{"compound": "NiClI", "space_group": "R3m", "method": "DFT (LDA)", "bulk modulus B_0 [GPa]": 35}